ZnHfAs2 (I-42d) by r²SCAN+rVV10 -> shear modulus 15 GPa, modulus of elasticity in tension 43 GPa
LiMgNi2Al3 (I4mm) by r²SCAN -> shear modulus 44 GPa, modulus of elasticity in tension 107 GPa
Hf2KN3 (I4/mmm) by PBEsol -> shear modulus 62 GPa, modulus of elasticity in tension 164 GPa
L10 ZnPd (P4/mmm) by r²SCAN+rVV10 -> shear modulus 64 GPa, modulus of elasticity in tension 171 GPa
Al32AsP31 (P-43m) by r²SCAN -> shear modulus 51 GPa, modulus of elasticity in tension 129 GPa
CuScRb2P2 (P-4m2) by r²SCAN+rVV10 -> shear modulus 20 GPa, modulus of elasticity in tension 49 GPa
Pt2GeSi (P21/m) by r²SCAN -> shear modulus 68 GPa, modulus of elasticity in tension 180 GPa
TcSn2La12SrO24 (P-1) by r²SCAN -> shear modulus 38 GPa, modulus of elasticity in tension 102 GPa
Ba2ZnB2O6 (C2/m) by r²SCAN -> shear modulus 32 GPa, modulus of elasticity in tension 85 GPa
ordered AlSb0.25As0.75 (P-43m) by r²SCAN+rVV10 -> shear modulus 41 GPa, modulus of elasticity in tension 102 GPa
Al3Ga5PdO14 (Cm) by r²SCAN -> shear modulus 83 GPa, modulus of elasticity in tension 214 GPa
Sn2In2Ba3Cl2 (P63/mmc) by r²SCAN+rVV10 -> shear modulus 21 GPa, modulus of elasticity in tension 52 GPa